Computed values

r2SCAN run on LaAgMo₂O₈ (silver lanthanum molybdate) in #82, biaxially strained by +3% in the (001) plane, cell otherwise fixed finished: strain-induced change in total energy = 13.71 meV/atom, mean biaxial stress (tension positive) = 4.782 GPa
PBEsol run on NaIrTe₂ in #194, ε_biax = -0.75% in the (0001) plane finished: strain-induced change in total energy = 1.135 meV/atom, mean biaxial stress (tension positive) = -0.943 GPa
r²SCAN+rVV10 run on layered LiCoO2 in R-3m, +3.6% uniaxial strain along [1-100], other dimensions held finished: strain-induced change in total energy = 12.38 meV/atom, axial stress under uniaxial loading (tensile positive) = 13.68 GPa
MACE-MPA-0+D3(BJ) (machine-learned potential) run on C2BiO3 in C2/m, -2.4% biaxial strain in the (100) plane, other dimensions held finished: strain-induced change in total energy = 8.845 meV/atom, mean biaxial stress (tension positive) = -4.370 GPa
LDA run on hcp ruthenium, under uniaxial strain of +3% in the [0001] direction (remark: doubtful) finished: strain-induced change in total energy = 22.52 meV/atom
r2SCAN run on BeHg3S4 in I-42m, -0.5% biaxial strain in the (001) plane finished: strain-induced change in total energy = 0.231 meV/atom, mean biaxial stress (tension positive) = -0.332 GPa
SevenNet-0 (machine-learned potential) run on CaSnS2 in P4/mmm, +1.5% biaxial strain in the (001) plane finished: strain-induced change in total energy = 3.210 meV/atom, mean biaxial stress (tension positive) = 1.357 GPa
revTPSS run on GaAl3Sb3As in Pmm2, -1.5% biaxial strain in the (100) plane finished: strain-induced change in total energy = 4.629 meV/atom, mean biaxial stress (tension positive) = -1.784 GPa
PBEsol run on InAl3As4 in P-43m, +1.6% uniaxial strain along [001], other dimensions held finished: strain-induced change in total energy = 1.877 meV/atom, axial stress under uniaxial loading (tensile positive) = 1.577 GPa
GFN1-xTB (tight binding) run on ordered AlAs₀.₄P₀.₆ in #160, ε_biax = +1.5% in the (0001) plane finished: strain-induced change in total energy = 4.202 meV/atom, mean biaxial stress (tension positive) = 2.029 GPa
SevenNet-l3i5 (machine-learned potential) run on RbGeSbBr₆ in #149, +2% strain along the [0001] axis, no transverse cell relaxation finished: strain-induced change in total energy = 0.424 meV/atom, axial stress under uniaxial loading (tensile positive) = 0.159 GPa
PBEsol run on Cs₂ZrCl₆ (cesium zirconium chloride) in #164, under uniaxial strain of +1% in the [11̄00] direction finished: strain-induced change in total energy = 0.220 meV/atom, axial stress under uniaxial loading (tensile positive) = 0.231 GPa
EAM (force field) run on Pd (palladium) in #225, under uniaxial strain of +1.6% in the [111] direction finished: strain-induced change in total energy = 2.032 meV/atom, axial stress under uniaxial loading (tensile positive) = 2.773 GPa
PBEsol run on YScAl₂N₄ in #12, biaxially strained by +4.5% in the (001) plane, cell otherwise fixed finished: strain-induced change in total energy = 59.39 meV/atom, mean biaxial stress (tension positive) = 18.11 GPa
r2SCAN run on MgCdGe₂As₄ in #82, under uniaxial strain of +2% in the [100] direction finished: strain-induced change in total energy = 1.840 meV/atom, axial stress under uniaxial loading (tensile positive) = 1.206 GPa
PBEsol run on NaBiHf₂O₆ in #44, under uniaxial strain of +2% in the [001] direction finished: strain-induced change in total energy = 2.833 meV/atom, axial stress under uniaxial loading (tensile positive) = 3.438 GPa